Computed values

Cu substituting for Si at the Σ9 (221)[1-10] symmetric tilt grain boundary of fluorite CoSi2, solute concentration per unit boundary area: 0.79 nm⁻² by r²SCAN (remark: not checked against measurements) => segregation energy from the same sort of site in bulk CoSi2 (negative if bound) at the most stable site -0.61 eV
molybdenum phosphide (P-6m2), vanadium on the molybdenum site by RPBE on r²SCAN geometries (remark: not checked against measurements) => dissolution energy of V with elemental bulk V and Mo as reference states -0.33 eV
pristine monoclinic HfO2(001), C atom (in C4H10AlO; bonded to 3 H and Al) of reacted AlMe2(OiPr) (split into C4H10AlO (on Hf and O) and CH3 (on Hf)), surface coverage 0.95 nm⁻² by PBEsol ΔSCF on r²SCAN+rVV10 geometries (remark: its lab check passed, but had no case like this; the surface is metastable, as it has a lower form; other products may be lower) => C 1s BE (vs. E_vac of the adsorbate-free surface, one-point calibration to experiment) 289.10 eV
the reaction Cu(acac)* → Cu* + acac* on Al/Cu-terminated η2-CuAl(001) (axes b < c < a), acac: acetylacetonate by rev-vdW-DF2 (remark: this method missed its lab check) => barrier height from the adsorbed reactant to the transition state 0.61 eV
Zn7MgSe8 (F-43m), chromium on the zinc site (CrZn), ordered alloy, Wyckoff position 4b, coordinated by 4 Se at an average distance of 2.47 Å by r²SCAN => Cr local moment for q = 0 (PAW sphere) 3.38 μ_B, Cr local moment for q = -1 (PAW sphere) 3.75 μ_B
a 6-atom Ag cluster on β-Si3N4(10-10) with 4.5 NH2 and 4.5 NH per nm², unreacted with the surface by HSE06+D3(BJ)//r²SCAN+rVV10 (remark: the same calculation in r2SCAN+rVV10 missed its lab check; may include a change of the surface itself) => flat-lying to heaped or upright conversion energy -0.07 eV
wurtzite aluminum nitride, boron–carbon defect pair (BAl–CN), charge +2, spin 1/2, about Cs symmetry, nucleus: Al with 3 N at 1.85 to 1.89 Å and 1 C at 2.33 Å, 2.33 Å from the atom with the most spin, mean of 2 alike by DD-PBE0 on HSE06 geometries => ²⁷Al quadrupolar coupling constant 15.7 MHz, Voronoi spin population of the atom 0.045 electrons
the gas-phase ligand exchange SiH2(CH3)(N(CH3)2) + AlH3 → SiH3N(CH3)2 + AlH2(CH3) by transition-state theory with Eckart tunneling on PW6B95-D3(BJ)//ωB97X-D3(BJ) (remark: not checked against measurements) => log10(k_∞/cm³ molecule⁻¹ s⁻¹) at 100 °C -21.0, log10(k_∞/cm³ molecule⁻¹ s⁻¹) at 200 °C -19.6, log10(k_∞/cm³ molecule⁻¹ s⁻¹) at 300 °C -18.6, log10(k_∞/cm³ molecule⁻¹ s⁻¹) at 400 °C -17.9